Computed values

A Zn atom (bonded to 4 O at 1.85 to 2.10 Å) in amorphous In-Ga-Zn-O (In:Ga:Zn = 1:4:1) (quenched structure 3, no defects) was studied in r2SCAN with semicore states (remark: such values missed their lab check; a learned potential made the glass), where its ⁶⁷Zn quadrupolar coupling constant C_Q equals -34.0 MHz.

Within r2SCAN meta-GGA, an O atom (neighbours Zn at 1.93 Å (which has 3 O), Zn at 1.95 Å (4 O), Zn at 1.98 Å (5 O), Zn at 2.01 Å (4 O); 2.67 Å from the defect) at an O vacancy holding one H (charge -1; as H on metal; the missing O was bonded to 1 Ga and 3 Zn; nearest metals Zn at 1.8 Å, Zn at 1.9 Å, Ga at 2.3 Å, Zn at 2.4 Å and Zn at 3.3 Å) in Ga-Zn-O in the amorphous phase (Ga:Zn at. ratio 1:2) (remark: not checked against measurements; a learned potential made the glass; metals trap two of the electrons, and in HSE06 such forms are almost never as stable as charge +1; includes a lasting rearrangement of the glass; without the cell's charged background, about 0.2 eV higher per unit of positive charge; with the core hole its sign may differ) is found to have an O 1s binding energy shift without final-state effects, relative to the O average in the defect-free film of -0.36 eV and an initial-state contribution to the O 1s binding energy shift, referenced to the same atom with no defect present of 0.34 eV.

Within ωB97M-V/SMD//B3LYP-D4, the aqueous cleavage of the Al-N bond of Al(OH)2(H2O)-NH2 (a cluster model of AlN) by HF (3 further explicit waters, etchant at 1 mol/L, a path on which the metal first binds the new group) (remark: this method missed its lab check; includes the metal's uptake of water; the metal may hold too few waters) is found to have an E_elec(RC) rel. to isolated reactants of -65.8 kJ mol⁻¹, an electronic energy of TS1 (Al–F bond formation and H transfer) relative to the separated reactants of -32.5 kJ mol⁻¹, a ΔEel of the intermediate vs. separated reactants (scissile bond intact, new non-aqua ligand on the metal) of -106.5 kJ mol⁻¹, an electronic energy change from the isolated reactants to transition state 2 (Al-N bond dissociation) of -57.3 kJ mol⁻¹ and an electronic energy of the post-reaction complex with respect to the separated reactants of -112.1 kJ mol⁻¹.

initially unpassivated ZrN(100) with fluorine adsorbed to an areal density of 4.8 atoms/nm² (in-plane supercell area: 0.84 nm2) was studied in rev-vdW-DF2//r2SCAN+rVV10, where its surface work function equals 5.47 eV and its work function change relative to the unmodified surface equals 2.75 eV.

Within ωB97M-V//r2SCAN+rVV10, the reaction O-Ti(NMe2)3* + H2O → O-Ti(NMe2)2(OH)* + HNMe2 (co-reactant's ligand exchange; following O-H* + Ti(NMe2)4 → O-Ti(NMe2)3* + HNMe2; the grafted Ti is bonded to two O and one OH of the surface) on amorphous Ta2O5 with an areal OH density of 4.7 groups/nm² (1.27 nm² simulation cell) (remark: r2SCAN+rVV10 missed its lab check on barriers; a barrierless path may exist; a higher saddle may lie on the way; a lower path may exist; one patch of a glass that a learned potential made; other bonds change too) is found to have a surface reaction barrier from the adsorbed reactant, E_act of 0.53 eV, an apparent barrier referenced to separated reactants of -0.25 eV and a reverse activation barrier measured from the adsorbed final state of 0.80 eV.

the reaction Ru(CH2CHCHCH2)(PhEt)* → Ru(CH2CHCCH2)(PhEt)* + H* on Ru(10-15) precovered with 5.9 NH per nm² (1.69 nm² cell, PhEt: ethylbenzene) was studied in rev-vdW-DF2 (remark: the layer rearranges into a higher form than its reference, and a lower one may exist; the search may have missed a lower arrangement of the layer), where its C-H bond length in the transition state (breaking bond) equals 1.75 angstrom, its magnitude of the TS imaginary frequency with the slab atoms held fixed equals 981 cm-1, its total net Bader charge of the adsorbed species in the TS geometry equals -0.72 e and its ΔE_ZPE‡ for the forward reaction equals -0.21 eV.

non-polar orthorhombic (Pbcn) HfO2 with Se on 1.56% of the anion sites (stress-free, Hf32O63Se cell) was studied in DFT (PBEsol) (remark: not checked against measurements), where its min(apc, bpc, cpc) equals 4.930 angstrom, its second-longest pseudocubic lattice parameter equals 5.213 angstrom and its max(apc, bpc, cpc) equals 5.727 angstrom.

Within rev-vdW-DF2//r2SCAN+rVV10, the reaction Hf* + 4 F* + 4 H2O(g) → Hf vacancy + Hf(OH)4(g) + 4 HF(g) at a top Hf atom (originally bonded to 6 F; already out on the surface, 6.3 Å from its lattice site) on fluorinated (-111)-oriented slab of monoclinic HfO2 with 18.3 × 10¹⁴ fluorine atoms per cm² (reconstructed surface, 1.31 nm² cell) (remark: r2SCAN+rVV10 missed its lab check on which materials etch; the surface has many rebuilt forms, and lower ones may exist; the surface is metastable, as it has a lower form) is found to have an overall reaction energy per removed atom of 4.21 eV.

In on Ga's site next to interstitial N in wurtzite GaN (P63mc) (net spin 2 μB at charge +1 and 1 μB at charge 0, in a metastable form at charge 0) was studied in DD-r2SCAN (remark: the pair isn't bound at some charges), where its (+/0) charge transition level above the VBM equals 2.29 eV and its (+/0) charge transition level below the CBM equals 1.40 eV.

Within HSE06 hybrid DFT, a complex of Te at a substitutional site and Zn at a substitutional site (TeSi–ZnSi) in diamond cubic Si (charge +1, spin 1/2, about Cs symmetry, nucleus: Si with 1 Zn at 2.32 Å and 3 Si at 2.34 Å, 4.04 Å from the atom with the most spin) (remark: probably depends on the cell's size; rough, as it's sensitive to the k-mesh; the isotropic part lacks core polarization) is found to have a ²⁹Si isotropic hyperfine coupling constant of 10.3 MHz and an anisotropic HF interaction constant b for ²⁹Si (defined by A∥ = a + 2b) of -1.25 MHz.

a shorted FeCAP made of (001)-oriented Pca21 Hf0.5Zr0.5O2 and W(110) electrodes (8 cation planes thick, ordered alloy, bcc W strained to fit the film, single domain, polarization counted from cubic fluorite, with Sn in place of all the outermost cations at its top interface, at the bottom electrode) was studied in LDA on r2SCAN+rVV10 geometries (remark: the same calculation in r2SCAN+rVV10 missed its lab check; an interface reacted; includes any change in the interface's bonding), where its electron barrier change ΔΦn upon polarization switching (away from the electrode minus toward it) equals -0.26 eV.

The band of the Si-N stretch of N bonded to two C, Hf and Si (mixed with the symmetric Si-C stretch of CH3 bonded to Si; symmetric N-C stretch of CH3 bonded to N; one mode per cell) at the reacting site after the step SiMe2(NMe2)2 → SiMe2(NMe2)* + NMe2* on bare monoclinic HfO2(-111) (1.3 nm² cell) was studied in rev-vdW-DF2 (remark: such values missed their lab check in r2SCAN+rVV10; the product may have lower forms), where its band position (harmonic approximation) equals 583 cm-1.

Within DD-PBE0 on HSE06 geometries, a complex of Mg on the Ti site and a vacant O site (MgTi–VO) in rutile TiO2 (q = +1, S = 1/2, approximately C1 symmetry) (remark: this charge is never the stable one) is found to have a total net spin on magnesium atoms of 0.00 electrons, a total net spin on oxygen atoms of 1.06 electrons and a total net spin on titanium atoms of -0.06 electrons.

Within r2SCAN meta-GGA, an O atom (bonded to 2 Ga and 1 Zn; 3.58 Å from the defect) at interstitial H (charge -1; as H on metal; nearest metals Ga at 1.7 Å, In at 1.9 Å, Zn at 2.8 Å, Zn at 2.9 Å and Zn at 3.2 Å) in amorphous In-Ga-Zn-O (In:Ga:Zn = 1:1:2) (remark: such values missed their lab check; a learned potential made the glass; usually not the lowest form at this charge) is found to have a C_Q(¹⁷O) of 5.57 MHz and an electric-field-gradient (EFG) asymmetry η of 0.13.

Within HSE06 hybrid DFT, a complex of a vacant O site and a H interstitial defect (Va_O–H_i) in α-quartz SiO2 (P3221, No. 154) (net spin moment: 1 μB for charge 0, 0 μB for charge -1, metastable defect configuration for charge 0) (remark: one charge is never the lowest (negative U)) is found to have a (0/-) charge transition level above the VBM of 5.14 eV and a (0/-) charge transition level below the CBM of 2.68 eV.

Within harmonic transition-state theory on rev-vdW-DF2, *CH3CH2I → *CH3CHI + *H on Mo(110) predosed with oxygen to 10.7 atoms nm⁻² (periodic surface cell of 1.12 square nanometres) (remark: this method missed its lab check on clean surfaces' barriers; the layer rearranges into a higher form than its reference, and a lower one may exist; an adsorbed state may be short-lived; the layer rearranges into a lower form than its reference; the layer has a lower arrangement that the search missed; further bonds break past the saddle) is found to have a common logarithm of the rate constant of the back reaction in s⁻¹ per site, at 300 °C and unit coverages of 6.0.

Within LAK on r2SCAN geometries, an In atom (bonded to 5 O at 2.03 to 2.35 Å) (the higher in coupling of 2 such) in amorphous In-Ga-Zn-O (In:Ga:Zn = 3:1:1) (quenched structure 7, no defects) (remark: such values missed their lab check, which had only other elements; a learned potential made the glass) is found to have a C_Q(¹¹⁵In) of 271 MHz.

Sn on Rh's site in RhSi (Pnma) (rich limits set by the pure elements or spontaneous vacancies, ignoring other compounds) was studied in optB86b-vdW on r2SCAN geometries (remark: not checked against measurements), where its defect formation energy of dissolved Sn, Rh-rich chemical potentials, bulk Sn reference equals 3.26 eV and its defect formation energy of dissolved Sn, Si-rich chemical potentials, bulk Sn reference equals 1.69 eV.

a Ga vacancy in the interface region of an Al2O3 overlayer on Ga-terminated GaAs(001) (interface 1 (Al2O3 on the upper cation-terminated (001) face of GaAs), 3.2 Å into GaAs, bonded to 4 As) was studied in TASK (remark: one site in one model; a metastable level in HSE06; not converged with the cell's size; the same calculation in HSE06 missed its lab check), where its (-2/-3) charge transition level above the VBM of GaAs equals 0.72 eV.

An O atom (neighbours Ga at 1.86 Å (which has 4 O), Ga at 1.96 Å (4 O), In at 2.06 Å (6 O); 3.01 Å from the defect) at an O vacancy with one H 2.1 Å away (charge -1; as H on metal; the missing O was bonded to 2 In and 1 Ga; the metals nearest to the vacant site are Ga at 1.6 Å, In at 2.0 Å, In at 2.2 Å, In at 3.7 Å and Ga at 3.7 Å) in In-Ga-O in the amorphous phase (In:Ga at. ratio 1:1) was studied in HSE06 on r2SCAN geometries (remark: such values missed their lab check; a learned potential made the glass; it may ionize in a larger cell; metals trap two of the electrons, and in HSE06 such forms are almost never as stable as charge +1), where its C_Q(¹⁷O) equals 6.04 MHz and its electric-field-gradient (EFG) asymmetry η equals 0.28.

The reaction Sr-O + H2 → Sr-H + H-O of one molecule with one Sr-O bond in non-crystalline SrTiO3 (single typical site, bond length 2.36 Å, first shell of target Sr: 8 O, of leaving O: 1 Ti and 3 Sr, angles to the bond at O: 102°, 110°, 118°) was studied in PBE0-D3(BJ) on r2SCAN+rVV10 geometries (remark: a learned potential made the glass; reducing the cations instead may be far more favourable; the attacked bond doesn't fully break), where its calculated transition-state band gap at Γ equals 4.07 eV and its calculated Γ-point electronic gap of the cell in the reaction's final state equals 4.25 eV.

Within TASK, interstitial H near the interface of pseudomorphic Si on Si0.75Ge0.25(001) (2.7 Å from interface 1 inside Si0.75Ge0.25, charge-dependent bonding: 2 Si at +1, 1 Si at -1) (remark: one site in one model; the same calculation in HSE06 missed its lab check) is found to have a spacing of the (q/q−1) and (q+1/q) charge transition levels, U_eff = ε(q/q−1) − ε(q+1/q), at q = 0 of -0.14 eV.

Within r2SCAN meta-GGA, a Zn atom (bonded to 3 O and 1 H; to 4 O without the defect; 1.89 Å from the defect) at an O vacancy holding one H (charge +1; as H on metal; the missing O was bonded to 4 Zn; nearest metals Zn at 1.9 Å, Zn at 1.9 Å, Zn at 2.1 Å, Zn at 2.6 Å and Zn at 3.2 Å) in amorphous In-Zn oxide (In:Zn = 1:5) (remark: not checked against measurements; a learned potential made the glass; without the cell's charged background, about 0.2 eV higher per unit of positive charge; with the core hole its sign may differ) is found to have a Zn 1s binding energy shift without final-state effects, relative to the Zn average in the defect-free film of 1.05 eV and an initial-state contribution to the Zn 1s binding energy shift, referenced to the same atom with no defect present of 0.79 eV.

MoO2Cl2 adsorbate on a fluorinated wz-ZnO(0001) slab with 5.6 bridging F per nm² (molecular adsorbate, areal density 0.92 nm⁻²) was studied in rev-vdW-DF2//r2SCAN+rVV10 (remark: not checked against measurements; the slab has an unscreened polarization field; a bond of the surface opens), where its energy of adsorption, negative when adsorption is favorable equals -1.70 eV.

A C atom (bonded to O and 2 C, and to O of the surface) of intact adsorbed acetylacetone (enol) on hydroxylated (0001) slab of hexagonal La2O3 (OH coverage: 10.0 nm⁻²) (areal coverage of 0.83 per square nanometer) was studied in r2SCAN ΔSCF on r2SCAN+rVV10 geometries (remark: not checked against measurements; one of several forms of this termination; the surface is metastable, as it has a lower form; at best metastable, as a reacted form is lower; a bond of the surface opens), where its initial-state part of the C 1s shift (relative to C bonded to O and 2 C in gaseous Hacac, 1.25, 1.43 and 1.50 Å from its heavy neighbours) equals -0.40 eV.

Within DD-PBE0 on HSE06 geometries, a complex of As on the Si site and Cl on the C site (AsSi–ClC) in 4H-SiC (P63mc, No. 186) (4H polytype, charge +1, spin 1/2, on the hexagonal site of C and the hexagonal site of Si, about Cs symmetry, nucleus: Cl with 3 Si at 2.20 to 2.45 Å, part of the defect, 2.45 Å from the atom with the most spin) is found to have a CQ(³⁵Cl) of 23.0 MHz and a net spin within the atom's Voronoi cell of 0.022 electrons.

A Ga atom (bonded to 4 O; 2.52 Å from the defect) at an O vacancy holding two H (charge 0; as two H on metals; the missing O was bonded to 3 Ga; nearest metals Ga at 1.7 Å, Ga at 1.9 Å, Ga at 2.3 Å, Ga at 3.3 Å and Ga at 3.4 Å) in Ga-Zn-O in the amorphous phase (Ga:Zn at. ratio 5:1) was studied in r2SCAN meta-GGA (remark: not checked against measurements; a learned potential made the glass; with the core hole its sign may differ), where its Ga 1s binding energy shift without final-state effects, relative to the Ga average in the defect-free film equals 0.41 eV and its initial-state contribution to the Ga 1s binding energy shift, referenced to the same atom with no defect present equals 0.02 eV.

Within harmonic transition-state theory on r2SCAN+rVV10//rev-vdW-DF2, Me-amd loss from adsorbed Al(Me-amd)(C2H5)2 on Al-terminated Ni2Al3(10-11), giving adsorbed Al(C2H5)2 and adsorbed Me-amd (Me-amd: N,N'-dimethylacetamidinate) (remark: the same calculation in rev-vdW-DF2 missed its lab check on barriers) is found to have a base-10 logarithm of the forward reaction rate constant in s⁻¹ at 200 °C of 3.5, a base-10 logarithm of the forward reaction rate constant in s⁻¹ at 300 °C of 5.3, a base-10 logarithm of the forward reaction rate constant in s⁻¹ at 400 °C of 6.6, a common logarithm of the rate constant of the back reaction in s⁻¹ per site, at 300 °C and unit coverages of 0.4 and a log10 γ at 300 °C, γ = reaction probability per gas-surface collision of 0.0.

Within HISS, V_O with added F near the a-ZrO2/a-Al2O3 interface (in the amorphous Al2O3, 0.1 Å away from interface 1) (remark: one site in one model; the defect moves or rebonds away from this site; a lower structure may be missing; includes a wider rearrangement of the stack; not checked against measurements) is found to have an E_bind of F (isolated-atom reference, positive = stable against loss of the atom), same charge +2 with and without the atom of 1.39 eV, an Eb(F) at EF = EV of a-ZrO2 (vs. free F atom, Eb > 0 means bound) of 2.77 eV and an energy required to remove the F atom to a free atom, with the Fermi level at midgap of amorphous ZrO2 of 3.57 eV.

Within PBEsol on HSE06 geometries, a complex of Si on the Ga site and a vacant Ga site (SiGa–VGa) in zinc-blende GaAs (charge -1, spin 1/2, about C1 symmetry, nucleus: As with 4 Ga at 2.45 to 2.48 Å, 4.08 Å from the atom with the most spin) is found to have a net spin within the atom's Voronoi cell of 0.038 electrons.

Within binary-encounter-Bethe (BEB) theory on G0W0 levels//ωB97X-D3(BJ), gaseous PdF(hfac) (name: fluoro(hexafluoroacetylacetonato)palladium) (remark: not checked against measurements) is found to have a total electron-impact ionization cross section Q_ion(100 eV) of 24.3 Å², a total electron-impact ionization cross section Q_ion(200 eV) of 21.9 Å², a total electron-impact ionization cross section Q_ion(500 eV) of 14.2 Å² and a total electron-impact ionization cross section Q_ion(1000 eV) of 9.02 Å².

the reaction Al(CH3CH(CH2)CH3)2(Cp)* → Al(CH3CH(CH2)CH3)2* + (Cp)* on Al-terminated D023-ZrAl3(110) was studied in optB88-vdW//rev-vdW-DF2 (remark: this method puts whole depositions too far uphill), where its reaction energy with each species adsorbed separately equals -0.54 eV.